Calculations on ZnIn2HfN4 (Pmn21) with DD-RSH-CAM with spin-orbit coupling yield a calculated DD-RSH-CAM E_g(min. direct) − E_g(fundamental) of 0.39 eV.

With DD-RSH-CAM with spin-orbit coupling, we obtain for CaY2O4 (Fd-3m, #227) a calculated DD-RSH-CAM E_g(min. direct) − E_g(fundamental) of 0.10 eV.

Calculations on SrSnV2WO11 (Cc, #9) with DD-RSH-CAM with spin-orbit coupling yield a calculated DD-RSH-CAM E_g(min. direct) − E_g(fundamental) of 0.08 eV.

Calculations on alpha-rhodium sesquioxide with DD-RSH-CAM with spin-orbit coupling yield a calculated DD-RSH-CAM E_g(min. direct) − E_g(fundamental) of 0.18 eV.

Calculations on anorpiment (arsenic(III) sulfide) with DD-RSH-CAM with spin-orbit coupling yield a calculated DD-RSH-CAM E_g(min. direct) − E_g(fundamental) of 0.29 eV.

Calculations on Sn2TeI2 (R-3m, #166) with DD-RSH-CAM with spin-orbit coupling yield a calculated DD-RSH-CAM E_g(min. direct) − E_g(fundamental) of 0.00 eV.

Calculations on CsBa2GeO4F (I4/mcm, #140) with DD-RSH-CAM with spin-orbit coupling yield a calculated DD-RSH-CAM E_g(min. direct) − E_g(fundamental) of 0.25 eV.

Calculations on BiAuO2 (P21/m, #11) with DD-RSH-CAM with spin-orbit coupling yield a calculated DD-RSH-CAM E_g(min. direct) − E_g(fundamental) of 0.61 eV.